DFT results

Compound; Method; Precursor complex binding energy [kJ/mol]; ΔE‡_ins [kJ/mol]; Product energy relative to separated reactants [kJ/mol]
oxidative addition of the H3Si–PH2 bond to SiH(SiH3); CCSD(T) at the basis limit; 113.77; -31.86; -234.45